DFT results

Crystal & Symmetry & Case & Theory & Result \\
\hline
chalcopyrite GaAlN$_{2}$ & - & (001) biaxial strain, ε = -0.75% & r2SCAN meta-GGA & volume 10.8 Å^3/atom \\
Ge2C & I-4m2 & - & DFT (PBEsol) & DOS within ~0.4 eV of E$_{F}$ 0.096 states/eV per atom \\